Computed values

| Compound | Space group | Case | Theory | Result |
|---|---|---|---|---|
| Y3Zn2Al3 | Cmcm | Y_i (q = 0) defect, 48-atom cell, from the pure elements | DFT (r2SCAN) | defect formation energy 1.98 eV |
| TaNbMoMn | F-43m | (110) surface, 11.0 Å film | hybrid DFT (HSE06) | DOS near EF (about ±0.2 eV) 0.469 states/eV per atom; degree of spin polarisation around EF -29.87 %; maximum spin magnetic moment on a single atom 4.050 Bohr magnetons |
| ordered In0.75Ga0.25As | Pmm2 | Si_In defect (site 2 of 2), 1 in 12 | hybrid DFT (HSE06) | ΔE_sub 1.60 eV |
| rutile TiO2 | P4_2/mnm | Br_O defect, 12.5% Br | DFT (r2SCAN) | total spin magnetic moment of the cell 0.992 Bohr magnetons; maximum spin magnetic moment on a single atom 0.312 Bohr magnetons |